DFT results

adsorbate-free Cu(111), surface Cu atom (bonded to 9 Cu, and to I of the adsorbate; level with the adsorbate-free surface's top heavy atom; one of 3 alike) beside reacted HI (split into I (on Cu) and H (on Cu)), surface coverage 1.14 nm⁻² by PBEsol ΔSCF on r²SCAN+rVV10 geometries (remark: its lab check passed, but had no case like this; other products may be lower) -> binding energy E_b of the copper 2p3/2 level with respect to the Fermi energy after calibration to one experimental line 932.70 eV, Cu 2p3/2 BE shift from the substrate signal -0.11 eV